Calculations on the (10-10) surface plane of MgCaO2 (R-3m) (5.5-Å-thick slab) with DFT-PBEsol yield a theoretical E_gap of 2.2 eV. Calculations on the (110) surface of 3C-SiC (F-43m) (15.5 Å film, hydrogen-capped) with PBE+D3 yield a theoretical E_gap of 1.7 eV. In experiments on bulk SiC (β (cubic, diamond-type), F-43m), the band gap is 2.2 eV. With DFT-PBEsol, we obtain for the (110) surface of Ti2N2O (Cmc21) (15.4 Å film) a theoretical E_gap of 2.1 eV. Calculations on the (001) surface plane of S-MgCuAl2 (7.1-Å-thick slab) with DFT-PBEsol yield a theoretical E_gap of 0.0 eV.